Formula  Symmetry  Case  Method  Remark  Magnetic moment [μB per atom]
tetragonal Cu<sub>2</sub>GaTiS<sub>4</sub>  #82  -  WC  -  0.12
tetragonal MgMnSe<sub>2</sub>  #123  under 10 GPa pressure  LDA  not the ground state  0.95